Simulation summary

tetragonal AgPbF<sub>4</sub> (space group I4/mcm) by r²SCAN -> energy above the convex hull 0.0 meV atom⁻¹, crystal binding energy relative to isolated atoms 3.50 eV/atom, mass density 6.83 g/cm^3, formation energy E<sub>f</sub> calculated with spin–orbit coupling (SOC) -1.899 eV/atom
orthorhombic Ca<sub>3</sub>MnO<sub>4</sub> (space group Pmmm) by r²SCAN+U -> antiferromagnetic ordering temperature 20 K, magnetic transition temperature (MFA) 48 K, θ<sub>CW</sub> -49 K, magnon energy bandwidth 5.0 meV, maximum magnon velocity v<sub>max</sub> 3.3 km s⁻¹, lowest spin-wave speed c<sub>min</sub> 0.64 km s⁻¹
cubic HfAgAuIn (space group F-43m) by r²SCAN -> indium 5s occupation number per atom 1.2, occupied In 5s band centre relative to E<sub>F</sub> -7.10 eV, indium 5p occupation number per atom 2.7, occupied In 5p band centre relative to E<sub>F</sub> -3.88 eV
MgAlH5 (space group C2221) by r²SCAN -> electron effective mass along [001] 0.20 m_0, electron effective mass along [100] 1.1 m_0, electron effective mass m<sub>e</sub>* along the b direction 2.7 m_0
rhombohedral TlBaSBr (space group R3m) by r²SCAN+rVV10 -> calculated lowest direct bandgap including spin-orbit interaction 2.86 eV
YPd7Te2 (space group I4/mmm) by r²SCAN -> atomic volume 18.8 A^3/atom
orthorhombic Cr<sub>2</sub>FeGe (space group Ama2) by r²SCAN -> nearest-neighbour Cr–Cr distance 2.30 Å, first-neighbor distance r(Cr–Fe) 2.39 Å, first-neighbor distance r(Fe–Ge) 2.57 Å
BaV7O9 (space group P4/mmm) by r²SCAN+U -> barium 5p occupation number per atom 5.9, occupied Ba 5p band centre relative to E<sub>F</sub> -12.56 eV, vanadium 3d occupation number per atom 3.4, occupied V 3d band centre relative to E<sub>F</sub> -2.94 eV, oxygen 2p occupation number per atom 5.0, occupied O 2p band centre relative to E<sub>F</sub> -5.24 eV
VPt12In3 (space group P4/mmm) by r²SCAN -> abs(m<sub>spin</sub>) on V (SOC) 1.27 μ_B, net μ<sub>spin</sub> (SOC) 0.86 μB per formula unit
Pt5Ge2 (space group P4/mmm) by r²SCAN -> DOS at E<sub>F</sub> with SOC 0.15 per eV per atom
tetragonal Nb<sub>4</sub>FeGa (space group P4/mcc) by r²SCAN -> atomic volume 16.6 A^3/atom
Zr2ZnGa2 (space group C2/m) by r²SCAN -> CIELAB lightness 74, a* value 3, b* coordinate in CIELAB colour space 3, chroma (C*<sub>ab</sub>) 4